First-principles data

Compound; Case; Theory; Remark; Result
initially bare monoclinic HfO2(-111), then modified (O replaced by 2 Br: 5.3 per nm²); recoil ejection of HfBr2 from the surface, kick along the outward normal to the group HfBr2 as a whole, which has 3 Hf-Br and 1 Hf-O bonds to the surface and whose Hf lies 2.07 Å below the highest atom, 1.31 nm² cell at 0 K; r2SCAN+rVV10 on r2SCAN geometries; not checked against measurements; energy to remove a neutral HfBr₂ fragment to infinity without any relaxation 11.60 eV
Si(100)-(2×1), with one H on each dimer atom, then modified (H replaced by Br: 6.8 per nm²); recoil ejection of SiBr from the surface, kick along the outward normal to the group SiBr as a whole, which has 3 Si-Si bonds to the surface and whose Si lies 2.10 Å below the highest atom, 1.18 nm² cell at 0 K; r2SCAN meta-GGA; this method missed its lab check on differences between elements' cohesive energies; energy to remove a neutral SiBr fragment to infinity without any relaxation 6.16 eV
clean Al(110) + 1.1 Cl/nm²; recoil ejection of AlCl from the surface, kick along the outward normal to the group fragment of 1 Al and 1 Cl as a whole, which has 7 Al-Al bonds to the surface and whose Al lies 2.15 Å below the highest atom, 0.90 nm² cell at 0 K; r2SCAN+rVV10 on r2SCAN geometries; the same calculation in r2SCAN missed its lab check on differences between elements' cohesive energies; frozen-atom removal energy (to take neutral fragment of 1 Al and 1 Cl far away with every atom frozen) 2.64 eV
slab of Si₀.₅Ge₀.₅(100)-(2×1) with each dimer atom capped by a single H and HF subsequently added at an areal density of 3.3 nm⁻²; recoil ejection of H from the surface, H knocked outward at 0° to the surface normal, starting 1.79 Å below the highest atom, 1 H-Ge bond to the substrate, 1.22 nm² supercell at 0 K; PBEsol on r2SCAN geometries; not checked against measurements; vertical dissociation energy for removing a neutral hydrogen atom at fixed geometry 3.19 eV
α-cristobalite SiO₂(101) with 4.9 single silanols per nm² after addition of 4.9 HF per nm²; recoil ejection of F from the surface, kick along the outward normal to the F atom, which has no covalent bonds to the surface and lies 1.97 Å below the highest atom, 1.63 nm² cell at 0 K; RPBE on r2SCAN geometries; "not checked against measurements; it's an ion on the surface but leaves neutral, so this includes moving an electron"; vertical dissociation energy for removing a neutral fluorine atom at fixed geometry 6.69 eV
HCl-modified (0.9 nm⁻²) reconstructed a-Si₃N₄ surface with NH₂ and NH; recoil ejection of SiCl from the surface, entire SiCl fragment knocked perpendicularly away from the surface, initially held by 3 Si–N bonds with its Si atom 2.31 Å lower than the highest atom, lateral cell area 1.16 nm², 0 K; HSE06 on r2SCAN geometries; "not checked against measurements; a learned potential made the glass"; energy to remove a neutral SiCl fragment to infinity without any relaxation 12.33 eV
initially adsorbate-free TiN(100) slab with H added at an areal density of 16.8 nm⁻²; recoil ejection of NH3 from the surface, outward momentum normal to the surface imparted to the entire NH₃ moiety, attached via 1 N–Ti bond with its N lying 0.49 Å beneath the topmost atom, 0.71 nm² simulation cell, 0 K; r2SCAN+rVV10 on r2SCAN geometries; not checked against measurements; energy to remove a neutral NH₃ fragment to infinity without any relaxation 1.70 eV
clean Mo(100) + 5.1 Cl/nm²; recoil ejection of MoCl from the surface, kick along the outward normal to the group MoCl as a whole with ligands that it shared with its neighbours, which has 9 Mo-Mo and 1 Cl-Mo bonds to the surface and whose Mo lies 2.12 Å below the highest atom, 0.79 nm² cell at 0 K; r2SCAN meta-GGA; this method missed its lab check on differences between elements' cohesive energies; energy to remove a neutral MoCl fragment to infinity without any relaxation 7.53 eV